First-principles data

Q: What does DFT (r2SCAN) give for an O atom (bonded to 1 In and 3 Zn; 3.81 Å from the defect) at an O vacancy (charge +2; the missing O was bonded to 1 In, 1 Ga and 2 Zn; nearest metals Ga at 2.4 Å, In at 2.5 Å, Zn at 2.5 Å, Zn at 2.8 Å and Ga at 3.2 Å) in low-density amorphous InGaZnO₄ (5.53 g/cm³) (remark: such values missed their lab check; a learned potential made the glass)?
A: The C_Q(¹⁷O) is 2.72 MHz and the asymmetry parameter of the nuclear quadrupole interaction is 0.10.

Q: What does r²SCAN+rVV10 give for the reaction Si-O + NH3 → Si-NH2 + H-O of one molecule with one Si-O bond in amorphous SiO₂ structure of typical density obtained via bond-switching moves (at one 1.63 Å bond picked for a low transition state, with the attacked Si bonded to 4 O, and the leaving O to 2 Si at an angle of 131° to the bond) (remark: not checked against measurements; the glass is a bond-switching model)?
A: The ΔE(free molecule + empty glass → pre-reaction complex) is -0.56 eV.

Task: estimate the DFT (r2SCAN) result for an O dangling bond (backed by one Si) with Cl in place of the O near the interface of SiO2 on Si(001) (model 3) (5.4 Å into the amorphous SiO2 from interface 1) (remark: one site in one model; not checked against measurements).
Answer: passivation reaction energy (negative if exothermic) exchanging atoms with Cl2 molecules and O2 molecules (Fermi level at mid-gap of Si) -0.42 eV

Q: What does r²SCAN+rVV10 give for a surface Ti atom (bonded to 5 N, and to F of the adsorbate; 0.1 Å below the adsorbate-free surface's top heavy atom; one of 4 alike) beside intact adsorbed HfF4 on pristine TiN (100) facet (coverage 0.86 per nm²)?
A: The minimum bond distance r_min(Ti–N) is 2.01 angstrom, the largest bonded Ti–N distance is 2.25 angstrom and the surface–adsorbate Ti–F bond length is 2.22 angstrom.

Q: What does PBEsol on rescaled r²SCAN geometries give for a freestanding (110) thin film (t = 1.17 nm) of cubic Ta [#229] (5 atomic layers, 300 K, current along [1-1-1]) (remark: not checked against measurements)?
A: The ballistic-limit G/W (chemical potential shift Δμ = -0.2 eV) is 22.9 G₀/nm, the ballistic-limit G/W (chemical potential shift Δμ = -0.1 eV) is 20.7 G₀/nm, the ballistic-limit G/W (chemical potential shift Δμ = +0.1 eV) is 19.5 G₀/nm and the ballistic-limit G/W (chemical potential shift Δμ = +0.2 eV) is 19.3 G₀/nm.

Q: What does rev-vdW-DF2 give for CH₂C(C)CH(ads) → CH₂CCH(ads) + C(ads) on Ru(101̄1) (remark: not checked against measurements)?
A: The ΔE of reaction with adsorbates at infinite separation is -0.75 eV.

Task: estimate the RPBE//r²SCAN+rVV10 result for the reaction SiCl2(g) → SiCl2* (addition to dangling bonds; the Si atom bridges the two sites) at two neighbouring atoms of a step's edge (bare C and bare C) on H-covered 4H-SiC(0001) with bilayer steps, apart from the reacting sites (2.62 nm² cell) (remark: r2SCAN+rVV10 missed its lab check on barriers; a lower path may exist; a spin crossing wasn't calculated; other bonds change too).
Answer: ΔE‡ (from the adsorbed state) 0.00 eV, transition-state energy relative to the separated reactants -1.39 eV and reverse barrier 0.30 eV

Q: What does ωB97X-D3(BJ) give for the gas-phase proton-transfer reaction ScBr₃ + CH₃OH → Sc(CH₃O)Br₂ + HBr?
A: The length of the newly formed Sc–O bond in the first product is 1.81 angstrom, the Sc-O Mayer BO (bond formed, product 1) is 1.05, the Hirshfeld stockholder charge on the first product's scandium atom is 0.68 e, the interatomic distance R(H-Br) of the newly created bond in the second product is 1.42 angstrom and the H-Br Mayer BO (bond formed, product 2) is 0.99.

Task: estimate the HSE06 on r²SCAN+rVV10 geometries result for wurtzite AlN with 16.7% Zn and 16.7% Hf on the cation sublattice ((0001) film at +1% biaxial strain, one quasi-random Al32Zn8Hf8N48 cell) (remark: this method missed its lab check).
Answer: theoretical VBM–CBM gap (counting any defect levels) 3.28 eV

Task: estimate the PBE0-D3(BJ)/SMD//B3LYP-D4 result for HF₂⁻-mediated Si–N bond breaking in the Si(OH)₃-NHSiF₃ cluster model of silicon nitride in water (3 further explicit waters, etchant at 1 mol/L, associative path) (remark: this method missed its lab check).
Answer: Gibbs energy of the third reaction intermediate (adduct) minus the summed Gibbs energies of the individual reactants at 25 °C 20.7 kJ mol⁻¹, relative Gibbs energy of TS4 (Si-N bond breaking, 25 °C, separated reactants set to zero) 24.2 kJ mol⁻¹ and G(product complex) − G(separated reactants) at 25 °C -20.8 kJ mol⁻¹

Q: What does PBE0-D3(BJ)//ωB97X-D3(BJ) give for gaseous Ru(O)H⁺ (triplet, cation of: hydridooxoruthenium) (remark: a ground state's spin is unsure)?
A: The electronic energy difference E(quintet) − E(triplet) is 0.09 eV.

Task: estimate the PBEsol ΔSCF on HSE06 geometries result for a Si atom (bonded to 1 O at 1.62 Å and 3 Si at 2.38 to 2.45 Å; 0.4 Å into the Si from the interface) in a stack of HfSiO₄ film on the Si(001) substrate (remark: atoms' shifts narrowly missed their lab check; one small model of the interface; the frozen core made Si's shifts 12% too large in test molecules).
Answer: silicon 2p binding energy minus its average over the interior of the Si layer 0.73 eV, Si 2p binding-energy shift in the initial-state approximation, referenced to the mean line inside the silicon 0.47 eV and final-state contribution to the Si 2p core-level shift relative to the mean line inside the silicon 0.26 eV

Q: What does HSE06 on r²SCAN+rVV10 geometries give for vacancy-compensated Y-doped HfO₂ (monoclinic, P21/c) with 6.25% Y on cation sites and 1.56% vacancies on O sites (clamped to the polar phase's (001) plane at 0% biaxial strain, in its own lowest orientation, one quasi-random Hf30Y2O63 cell) (remark: not checked against measurements)?
A: The theoretical VBM–CBM gap (counting any defect levels) is 5.15 eV.

Task: estimate the DFT (PBEsol) result for a single tin adatom on the hydrogen-terminated (111) surface of silicon (one hydrogen atom per top-layer atom) (unreacted with the surface) (remark: the same calculation in r2SCAN+rVV10 missed its lab check; the program warned about an electronic state).
Answer: adatom adsorption energy vs. free atom, sign chosen so that positive means bound 1.00 eV

Task: estimate the DFT (PBEsol) result for the Ru impurity on the (111) surface of cubic Cu [#225] (unreconstructed, with the A step (close-packed, with a square microfacet), on the vicinal (557) surface with terraces 12.4 Å wide, one Ru per 7.6 Å of step, relative to Ru in place of a top-layer Cu atom in the terrace's middle) (remark: not checked against measurements).
Answer: site energy E_site of an impurity substituting for a host Cu atom in the step-edge row 0.53 eV, site energy of the solute embedded in the lower terrace in place of a top-layer copper atom at the step foot -0.12 eV, site energy of the solute adsorbed at the step, with a bulk reservoir for the extra copper atom 1.26 eV and terrace adatom site energy E_site (bulk reference for the extra host Cu atom) 2.47 eV

Q: What does r²SCAN+rVV10 give for a polar o-phase (Pca21) Hf₀.₅Zr₀.₅O₂ (110) film with 3 layers of metal ions and vacuum on both sides (polar axis c, Hf and Zr in alternate planes, bare) (remark: this method missed its lab check; it may have no barrier to the lower form; only metastable)?
A: The percent change in the distance between cation planes 1 and 2 with respect to the bulk (counting from the side with the higher vacuum level) is -3.0 % and the percent change in the distance between cation planes 2 and 3 with respect to the bulk (counting from the side with the higher vacuum level) is -11.0 %.

Q: What does harmonic transition-state theory on rev-vdW-DF2 give for Ir(C₂H₅)Cl₂(ads) → IrCl₂(ads) + C₂H₅(ads) on Ir(111) (remark: this method missed its lab check on barriers; a bond is so stretched that an adsorbate may be little more than its pieces; only an estimate, as no saddle converged)?
A: The log10 of the backward rate constant in site⁻¹ s⁻¹ at 300 °C and unit coverages is 6.7.

Q: What does PBEsol ΔSCF on r²SCAN+rVV10 geometries give for a surface Si atom (bonded to 3 Co and 2 Si, and to O of the adsorbate; 0.1 Å above the adsorbate-free surface's top heavy atom) beside intact adsorbed hexafluoroacetylacetone (enol) on bare CoSi2(111), ending in a Si-Co-Si trilayer (coverage 0.91 per nm²) (remark: its lab check passed, but had no case like this)?
A: The BE(Si 2p3/2) relative to the Fermi edge with single-line experimental calibration is 99.92 eV and the Si 2p3/2 binding energy shift relative to the substrate peak is 0.34 eV.

Task: estimate the rev-vdW-DF2 result for CN adsorbed on Si-terminated tetragonal WSi₂(112) (1.24 nm² cell) (remark: the surface itself rearranges; at best metastable in rev-vdW-DF2; may be far too high, as forms that rebuild the surface were set aside).
Answer: WF at 14.5 per nm² 9.16 eV and Bader net charge per adsorbed species (mean) at 14.5/nm² -1.39 e

Q: What does hybrid DFT (HSE06) give for Ru on Ge's site in diamond-cubic Ge [Fd-3m] (remark: an unsure finite-size correction; this method missed its lab check on levels)?
A: The zero-phonon line for hole capture in charge state -1 is 0.57 eV.

Task: estimate the B2GP-PLYP-D3(BJ)//ωB97X-D3(BJ) result for the GeH(CF₃)⁺ + H + 2e⁻ channel in electron ionization of gaseous GeH₂(CF₃) (remark: not checked against measurements).
Answer: 0 K thermochemical threshold energy 11.69 eV

Q: What does ωB97X-D3(BJ) give for gaseous SnH(NMe2)⁺ (doublet, cation of: (dimethylamido)hydridotin)?
A: The distance from central Sn to ligand H is 1.753 angstrom, the Sn–N separation is 2.215 angstrom and the H-Sn-N bond angle is 86 deg.

Task: estimate the ωB97X-D3(BJ) result for gaseous c-C5HF7⁺ (doublet, cation of: 1,3,3,4,4,5,5-heptafluorocyclopentene).
Answer: r_min(C–C bond) 1.417 angstrom, longest bond distance R(C–C) 1.570 angstrom, C-H bond distance 1.098 angstrom, minimum C-F bond length 1.263 angstrom and longest bonded C–F distance 1.341 angstrom

Task: estimate the r²SCAN+rVV10 result for the band of the O-H stretch of hydrogen-bonded OH bonded to two Al (the lower in wavenumber of 2 such; one mode per cell) at the reacting site after the step O-H* + SiMe3(NMe2) → O-SiMe3* + HNMe2 on hydroxylated α-Al₂O₃(0001) slab bearing 15.3 bridging OH per square nanometer of surface (1.4 nm² cell) (remark: not checked against measurements; the product may have lower forms).
Answer: per-cell infrared absorption intensity for light polarized normal to the surface 0.0 km/mol

Task: estimate the ωB97M-V//ωB97X-D3(BJ) result for the gas-phase dissociative electron attachment e⁻ + ZnCpMe → ZnMe + Cp⁻ (remark: not checked against measurements).
Answer: 0 K thermochemical threshold energy 1.31 eV

Q: What does RPBE ΔSCF on r²SCAN+rVV10 geometries give for a surface W atom (bonded to 10 W, and to O of the adsorbate; 0.1 Å above the adsorbate-free surface's top heavy atom) beside intact adsorbed MeOH on adsorbate-free W(110) (coverage 0.88 per nm²) (remark: its lab check passed, but had no case like this)?
A: The BE(W 4f7/2) relative to the Fermi edge with single-line experimental calibration is 31.41 eV and the W 4f7/2 binding energy shift relative to the substrate peak is 0.02 eV.

Task: estimate the one-shot HSE06 on r²SCAN+rVV10 orbitals and geometries result for a free-standing (100) slab of antipolar orthorhombic (Pbca) ZrO₂ with 6 cation layers (indexed on a 10.1 × 5.3 × 5.1 Å cell, with 1 × (O added as a peroxide) on each face per 27 Å² cell) (remark: not checked against measurements).
Answer: surface energy (mean of both faces, relative to the crystal and free O2 at 0 K) 1.92 J/m2, E_form from bulk monoclinic P21/c and free molecular O₂ at 0 K 589.2 meV per cation, E(parent bulk) − E(monoclinic P21/c bulk) 54.5 meV per cation, ΔE_rxn for bare film + O₂ → surface peroxide, per O added (negative if exothermic) 0.277 eV and ionization energy shift with respect to the bare film (referenced to the bulk band edge, average of both faces) 0.05 eV

Q: What does r²SCAN+rVV10 give for the reaction Si3H8(g) → SiH(SiH3)2* + H* (dissociative adsorption; SiH(SiH3)2 goes to the Ge atom and H to the Si atom) at neighbouring atoms of two dimers in one row (bare Si and bare Ge) on bare silicon (001) wafer surface, 2×1 reconstructed (2.36 nm² cell) (remark: this method missed its lab check on barriers; a state with two lone dangling bonds may have a lower, spin-polarized form)?
A: The ΔE‡ (from the adsorbed state) is 0.48 eV, the transition-state energy relative to the separated reactants is -0.28 eV, the reverse barrier is 1.87 eV and the E_a,overall (largest energy increase from any state to a later one) is 0.48 eV.

Task: estimate the transition-state theory on r²SCAN+rVV10 result for the reaction N-H* + Ge2H6 → N-GeH3* + GeH4 on amorphous Si₃N₄ film surface with NH₂ and NH site densities of 4.3 and 4.3 nm⁻², respectively (1.16 nm² cell, gas at 10 Pa) (remark: this method missed its lab check on sticking probabilities; its edge-sharing tetrahedra may be unusually reactive; one patch of a glass that a learned potential made; the slab has a lower form).
Answer: base-10 logarithm of the per-site net rate in s⁻¹ at 150 °C, assuming no competing reactions -12.2, base-10 logarithm of the per-site net rate in s⁻¹ at 250 °C, assuming no competing reactions -9.8, base-10 logarithm of the per-site net rate in s⁻¹ at 350 °C, assuming no competing reactions -8.2 and base-10 logarithm of the per-site net rate in s⁻¹ at 450 °C, assuming no competing reactions -7.0

Q: What does ωB97M-V//ωB97X-D3(BJ) give for the gas-phase dissociation SnMe3(OCH2CF3)⁺ → SnMe3 + OCH2CF3⁺ (rearranged) (remark: not checked against measurements)?
A: The ΔE of dissociation at 0 K is 2.68 eV.

Q: What does ωB97M-V/SMD//B3LYP-D4 give for Ga-Sb bond breaking by acid hydrolysis (H₃O⁺, aqueous) in the Ga(OH)₂(H₂O)-SbH₂ cluster model of GaSb (3 further explicit waters, etchant at 1 mol/L, hydrolysis) (remark: this method missed its lab check; the change with temperature is unreliable; the metal has fewer neighbors than in many solids, so may react far more easily than its film; the metal may hold too few waters; ωB97M-V's barriers on metals are below measured ones)?
A: The free energy of activation ΔG_act (80 °C, max. rise from reactants or any prior minimum) is 97.0 kJ mol⁻¹, the log₁₀(k_TST/s⁻¹) per bond (80 °C, [etchant] = 1 M) is -1.5, the free energy of activation ΔG_act (160 °C, max. rise from reactants or any prior minimum) is 112.0 kJ mol⁻¹ and the log₁₀(k_TST/s⁻¹) per bond (160 °C, [etchant] = 1 M) is -0.5.

Q: What does r²SCAN+rVV10 + transition-state theory with a kT/h prefactor give for an N dangling bond (backed by three Ga) near the interface of Si3N4 on the polar faces of GaN (0.9 Å into the GaN from interface 2, the N face, (000-1), of GaN against Si3N4, total charge 0, reaction: N• + H2 → N-H + H) (remark: one path at one site in one model; the released atom ends up bonded, not free; an end point may not be fully relaxed; not checked against measurements)?
A: The log₁₀ of the forward reaction rate (s⁻¹) including zero-point energy at 125 °C is 10.6, the log₁₀ of the forward reaction rate (s⁻¹) including zero-point energy at 400 °C is 11.8, the base-10 logarithm of the reverse rate constant (s⁻¹) including zero-point energy at 125 °C is 4.5 and the base-10 logarithm of the reverse rate constant (s⁻¹) including zero-point energy at 400 °C is 8.2.